First-principles data

In₆Te₄Se₃S (space group P1)
functional: PBEsol
volume: 27.1 Å³ per atom

Cu₂NiAu₃Ag₃In₆ (space group R3)
functional: PBEsol
volume: 18.9 Å³ per atom

TaNbNi₆ (space group Cmmm)
functional: MACE-MPA-0 (machine-learned potential)
volume: 12.5 Å³ per atom

TiFeH (space group Pmma)
functional: r²SCAN
remark: doubtful: the cells may be in different spin or electronic states, so their differences needn't come from the stated change
volume: 9.2 Å³ per atom

BaLa₅Sb₆ (space group C2/m)
functional: PBEsol
volume: 34.8 Å³ per atom

Sn₂STe (space group Pmc2₁)
functional: PBEsol
volume: 27.9 Å³ per atom

Ag7AuAl2Sb (space group Cm)
functional: PET-OMAD-S (machine-learned potential)
volume: 17.1 Å³ per atom

HfZr₂Pt₂NiAl₃ (space group Amm2)
functional: r²SCAN
volume: 17.0 Å³ per atom